Computed values

HfZrCu3 [Cmcm, orthorhombic]
functional: vdW-DF3-opt2
remark: doubtful: it includes the strain energy of another functional's geometry
energy of formation: -0.17 eV/atom

Mg2SiGeO6 [C2/m]
functional: LDA
energy of formation: -2.73 eV/atom

CsRb3Cd2Pb2 [Pm, monoclinic]
functional: HSE06
energy of formation: -0.19 eV/atom

Pb7Ge5O16 [Pm, monoclinic]
functional: r²SCAN
energy of formation: -1.16 eV/atom

Ba3In2Ge2 [Immm, orthorhombic]
functional: PET-MAD-S 1.6 (machine-learned potential)
energy of formation: -0.68 eV/atom

Sc2Ti2Ge2N [I4/mmm, tetragonal]
functional: r²SCAN+SOC
remark: doubtful: it includes the strain energy of another functional's geometry
energy of formation: -1.20 eV/atom

Ti2WRh [P4/mmm, tetragonal]
functional: r²SCAN+rVV10
energy of formation: -0.48 eV/atom

ScNb2O6 [P21/c, monoclinic]
functional: GGA-PBEsol
energy of formation: -2.94 eV/atom

KLiTa2O6 [R3, rhombohedral]
functional: LDA
energy of formation: -3.10 eV/atom

Ti6V2CN3 [Cm, monoclinic]
functional: BEEF-vdW
remark: doubtful: it includes the strain energy of another functional's geometry
energy of formation: -0.96 eV/atom

CuHg3Co4S8 [R-3m, rhombohedral]
functional: BEEF-vdW
remark: doubtful: it includes the strain energy of another functional's geometry
energy of formation: -0.20 eV/atom

Co3Ag2PdSb6 [R-3, rhombohedral]
functional: PET-OMat-S (machine-learned potential)
energy of formation: -0.12 eV/atom

Mg2Au2Ag3 [C2/m, monoclinic]
functional: AM05
remark: doubtful: it includes the strain energy of another functional's geometry
energy of formation: -0.28 eV/atom

NiAl4 [I4/mmm, tetragonal]
functional: LDA
energy of formation: -0.27 eV/atom

Cu3Ta2O8 [P-1, triclinic]
functional: r²SCAN
remark: not the ground state
energy of formation: -1.98 eV/atom

ZrUS2Se2 [Pmn21, orthorhombic]
functional: mBEEF
remark: doubtful: it includes the strain energy of another functional's geometry
energy of formation: -1.23 eV/atom

scandium tantalate (ScTaO4) [Pmn21, orthorhombic]
functional: r²SCAN
energy of formation: -3.34 eV/atom

Pd3AuSn2Sb6 [R-3, rhombohedral]
functional: N12
remark: doubtful: it includes the strain energy of another functional's geometry
energy of formation: -0.25 eV/atom

Y7Ni2Te2 [Imm2, orthorhombic]
functional: HSE06
energy of formation: -0.78 eV/atom

Hg2STe [I-42d]
functional: PET-MAD-S 1.6 (machine-learned potential)
energy of formation: -0.20 eV/atom

Ba3Nb2SnO9 [P-3m1, trigonal]
functional: r²SCAN
energy of formation: -2.91 eV/atom

ScFe2GeC [Cmcm, orthorhombic]
functional: GGA-PBEsol
remark: doubtful: it relaxed to a cell whose proportions differ from the given one's by over 8%
energy of formation: -0.45 eV/atom

1T-niobium ditelluride
functional: r²SCAN+D3(BJ)
energy of formation: -0.50 eV/atom

Cs2NaAs [P63/mmc, hexagonal]
functional: GGA-PBEsol
remark: doubtful: it relaxed to a cell whose proportions differ from the given one's by over 8%
energy of formation: -0.35 eV/atom